First-principles data

## tetragonal Nb4W [I4/m, tetragonal]
PBEsol+SOC results
density of states within about 0.2 eV of the Fermi level: 1.124 states/eV per atom

## orthorhombic cobalt(II) oxide (CoO) [Cmc2_1, orthorhombic]
SCAN+rVV10 results
largest spin moment on one atom: 2.421 μB
measured: CoO (NaCl type): ordered moment 3.8 μB (for Co, low temperature, type 2 structure, moment 11.5 deg from [001], neutron diffraction)

## Cd5ZnSSe5 [R3], +1% biaxial strain in the (0001) plane, other dimensions held
GGA-PBEsol results
remark: without LO-TO splitting
highest zone-center phonon frequency: 263 cm⁻¹

## tetragonal Hf4NiCu [P4/mmm, tetragonal]
GGA-PBEsol results
bulk modulus: 137 GPa